Calculated properties

With r²SCAN shifted to the HSE06 gap + spin-orbit coupling, we obtain for BiYO2S (P3m1) a direct absorption edge (α = 1 μm⁻¹) of 2.95 eV, a calculated excess of the optical onset over the energy gap of 0.39 eV, a direct absorption edge (α = 10 μm⁻¹) of 3.05 eV, a direct optical absorption coefficient α at λ = 589 nm of 0.00 per μm and an ideal solar conversion efficiency of a 0.5 micron thick PV cell without phonon-assisted absorption of 4.4 %. With r²SCAN+U+rVV10, we obtain for Ni3Si2O5(OH)4 (nickel silicate hydroxide) (P31m) an electron DOS effective mass of 0.30 m_e, an effective conduction band density of states (300 K) of 4.2e+18 cm^-3, an energy distance to the next-lowest conduction band with the same spin orientation of 0.90 eV, an energy offset to the CBM of the other spin channel of 0.09 eV, a hole effective mass m_h* of 2.9 m_e and a density-of-states mass m_d* for holes of 4.8 m_e. With r²SCAN shifted to the HSE06 gap, we obtain for Na4GaCl5 (sodium gallium chloride) (C2/m) a n(0) of 1.73, a clamped-ion dielectric permittivity ε(∞) of 3.00, an index of refraction at 589 nm of 1.77, a long-wavelength birefringence of 0.013, a Δn at 589 nm of 0.013 and a ν_d of 26. With r²SCAN + spin-orbit coupling, we obtain for Mn3TeS8 (R-3m) a spin-only saturation magnetization μ₀M_s of 0.44 T. With r²SCAN shifted to the HSE06 gap, we obtain for CsCF5 (Amm2) a direct absorption edge (α = 1 μm⁻¹) of 6.87 eV, a calculated excess of the optical onset over the energy gap of 0.59 eV, a direct absorption edge (α = 10 μm⁻¹) of 8.99 eV, a direct optical absorption coefficient α at λ = 589 nm of 0.00 per μm and an ideal solar conversion efficiency of a 0.5 micron thick PV cell without phonon-assisted absorption of 0.0 %. Calculations on Ba3Al2ZrO8 (barium aluminum zirconium oxide) (P-3m1) with r2SCAN meta-GGA yield a number of electrons in occupied 2p states per O atom of 5.2 and an oxygen 2p band centre (filled states only, valence band top at zero) of -2.21 eV. With r²SCAN+U, we obtain for Ti2VO6H (P21/c) an electron band mass of 6.40 m_e. With r2SCAN meta-GGA, we obtain for PdIr2O6 (palladium iridium oxide) (P321) an electron band mass of 3.60 m_e.